DFT results

rhombohedral Al3VO7 in R3m, fixed Ga3VO7 cell / r2SCAN50 / calculated direct gap Eg,dir 8.348 eV
tetragonal KLiWO4 in I-4 / PET-OMat-S (machine-learned potential) (remark: without LO-TO splitting) / maximum zone-center phonon frequency (no LO-TO splitting) 887 cm^-1
hexagonal PbGeTeO6 in P-6c2 / GGA-PBEsol / average electron effective mass 0.40 m₀
tetragonal ordered Mg0.5Hg0.5GeP2 in I-4, uniaxial [001] strain of -1.2% / r2SCAN meta-GGA / average electron effective mass 0.14 m₀
Mn2B3 in P63/mmc / HSE06 hybrid DFT / C33 773.5 GPa / C44 294.7 GPa / Poisson's ratio (Voigt–Reuss–Hill average) 0.208 / longitudinal wave velocity of the polycrystalline aggregate 10.17 km s⁻¹ / polycrystalline transverse sound velocity 6.175 km s⁻¹ / Debye temperature (elastic) 1028 K
orthorhombic La4In5Se13 in Pbam / r2SCAN+D4 / average volume per atom 26.9 A^3/atom
CdYPd5AsP in P4mm / r2SCAN meta-GGA / average volume per atom 16.7 A^3/atom
trigonal ordered Hg0.25Cd0.75S0.75Te0.25 in P3m1 / GGA-PBEsol / isotropic shear modulus μ (Hill approximation) 14.85 GPa / VRH Young's modulus 40.77 GPa / C11 74.82 GPa / C12 45.71 GPa / C13 38.95 GPa / C33 85.87 GPa